With ωB97X-D3(BJ), we obtain for gas-phase ligand exchange between TiBr₄ and BH₃ to form TiHBr₃ and BH₂Br a reaction entropy ΔS_r (298 K, 1 bar) of 35.3 J/(mol K) and a zero-point vibrational energy contribution to the heat of reaction of -0.5 kJ mol⁻¹.

Calculations on the gas-phase abstraction pathway from ScCl₃ + SiH₃ to ScCl₂ + SiH₃Cl with ωB97X-D3(BJ) yield a reaction entropy ΔS_r (298 K, 1 bar) of -8.3 J/(mol K) and a zero-point vibrational energy contribution to the heat of reaction of 8.9 kJ mol⁻¹.

With ωB97X-D3(BJ), we obtain for the gas-phase reaction Ru(C2H5)Cp(CO)2 + Si(OH)(OSiH3)3 → RuCp(OH)(CO)2 + Si(OSiH3)3(CH2CH3) (second reactant: a molecular model of a lone silanol; surface modeled: silica) a reaction entropy ΔS_r (298 K, 1 bar) of 0.4 J/(mol K) and a zero-point vibrational energy contribution to the heat of reaction of -2.4 kJ mol⁻¹.

Calculations on the oxidative addition reaction RhCl(PF₃) + HCl → RhHCl₂(PF₃) in the gas phase with ωB97X-D3(BJ) yield a reaction entropy ΔS_r (298 K, 1 bar) of -144.7 J/(mol K) and a zero-point vibrational energy contribution to the heat of reaction of 9.4 kJ mol⁻¹.

With ωB97X-D3(BJ), we obtain for the gas-phase protolysis Ir(MeCp)(cod) + HCl → Ir(cod)Cl + MeCpH (MeCpH: 1-methylcyclopentadiene, cod: 1,5-cyclooctadiene) a reaction entropy ΔS_r (298 K, 1 bar) of 57.7 J/(mol K) and a zero-point vibrational energy contribution to the heat of reaction of 7.5 kJ mol⁻¹.

Calculations on the gas-phase reaction Mo(CO)5 + Si(NH2)(OSiH3)3 → MoH(NHSi(OSiH3)3)(CO)5 (second reactant: a molecular model of an amino group on oxide; surface modeled: silicon oxynitride) with ωB97X-D3(BJ) (remark: the pair has a much lower bound form, so the molecule may stay on the site instead; the product's new H bridges the metal and a ligand's carbon) yield a reaction entropy ΔS_r (298 K, 1 bar) of -200.3 J/(mol K) and a zero-point vibrational energy contribution to the heat of reaction of -4.8 kJ mol⁻¹.

Calculations on the gas-phase reaction RuO4 + HOSiH2OSiH2OH → RuO3(OSiH2OSiH2OH)(OH) (second reactant: a molecular model of a pair of neighbouring silanols; surface modeled: silica) with ωB97X-D3(BJ) (ωB97X-V for some structures) (remark: the new group bends back onto the metal, which a surface may not allow; a species has a lower, rearranged form) yield a reaction entropy ΔS_r (298 K, 1 bar) of -180.3 J/(mol K) and a zero-point vibrational energy contribution to the heat of reaction of 7.4 kJ mol⁻¹.

Calculations on the gas-phase protolysis Ru(dmpd)2 + HCOOH → Ru(HCOO)(dmpd) + Hdmpd (Hdmpd: 2,4-dimethyl-1,3-pentadiene, dmpd: 2,4-dimethylpentadienyl) with ωB97X-D3(BJ) yield a reaction entropy ΔS_r (298 K, 1 bar) of 69.9 J/(mol K) and a zero-point vibrational energy contribution to the heat of reaction of -6.4 kJ mol⁻¹.

Calculations on the oxidative addition reaction CuI + SiH₂Cl₂ → CuH(SiHCl₂)I in the gas phase with ωB97X-D3(BJ) (remark: a species has a lower, rearranged form; a species is a high-lying triplet, not what would really form) yield a reaction entropy ΔS_r (298 K, 1 bar) of -111.1 J/(mol K) and a zero-point vibrational energy contribution to the heat of reaction of -8.0 kJ mol⁻¹.

With ωB97X-D3(BJ), we obtain for the gas-phase ligand exchange Ni(CH2CHCH2)2 + Al(CH3)3 → Ni(CH2CHCH2)(CH3) + Al(CH2CHCH2)(CH3)2 a reaction entropy ΔS_r (298 K, 1 bar) of 32.7 J/(mol K) and a zero-point vibrational energy contribution to the heat of reaction of -1.0 kJ mol⁻¹.

With ωB97X-D3(BJ), we obtain for the gas-phase protolysis Ir(CH2CHCH2)(CO)3 + HI → IrI(CO)3 + CH3CHCH2 a reaction entropy ΔS_r (298 K, 1 bar) of 39.0 J/(mol K) and a zero-point vibrational energy contribution to the heat of reaction of 10.1 kJ mol⁻¹.

Calculations on the gas-phase oxidative addition Pt(CH3)2(cod) + SiH2Cl2 → PtH(SiHCl2)(CH3)2(cod) (cod: 1,5-cyclooctadiene) with ωB97X-D3(BJ) yield a reaction entropy ΔS_r (298 K, 1 bar) of -183.9 J/(mol K) and a zero-point vibrational energy contribution to the heat of reaction of 10.3 kJ mol⁻¹.

Calculations on the oxidative addition reaction RhCl(PF₃)₂ + H₂O → RhH(OH)Cl(PF₃)₂ in the gas phase with ωB97X-D3(BJ) (remark: a species has a lower, rearranged form) yield a reaction entropy ΔS_r (298 K, 1 bar) of -147.7 J/(mol K) and a zero-point vibrational energy contribution to the heat of reaction of 2.6 kJ mol⁻¹.

Calculations on the gas-phase formation of MoBr₃I and HBr from MoBr₄ and HI by protonolysis with ωB97X-D3(BJ) yield a reaction entropy ΔS_r (298 K, 1 bar) of 9.2 J/(mol K) and a zero-point vibrational energy contribution to the heat of reaction of 1.4 kJ mol⁻¹.

Calculations on the gas-phase ligand exchange ScCl3 + Al(N(CH3)2)3 → Sc(N(CH3)2)Cl2 + Al(N(CH3)2)2Cl with ωB97X-D3(BJ) yield a reaction entropy ΔS_r (298 K, 1 bar) of 24.2 J/(mol K) and a zero-point vibrational energy contribution to the heat of reaction of 0.0 kJ mol⁻¹.

Calculations on gas-phase ligand exchange between NbCl₅ and BH₃ to form NbHCl₄ and BH₂Cl with ωB97X-D3(BJ) yield a reaction entropy ΔS_r (298 K, 1 bar) of 28.2 J/(mol K) and a zero-point vibrational energy contribution to the heat of reaction of 3.7 kJ mol⁻¹.

With ωB97X-D3(BJ), we obtain for the gas-phase oxidative addition Ir(Me-amd)(CO) + SiH4 → IrH(Me-amd)(SiH3)(CO) (Me-amd: N,N'-dimethylacetamidinate) a reaction entropy ΔS_r (298 K, 1 bar) of -150.4 J/(mol K) and a zero-point vibrational energy contribution to the heat of reaction of 8.6 kJ mol⁻¹.

Calculations on the gas-phase oxidative addition Ir(CH2CHCH2)(CO)2 + H2 → IrH2(CH2CHCH2)(CO)2 with ωB97X-D3(BJ) yield a reaction entropy ΔS_r (298 K, 1 bar) of -118.7 J/(mol K) and a zero-point vibrational energy contribution to the heat of reaction of 19.8 kJ mol⁻¹.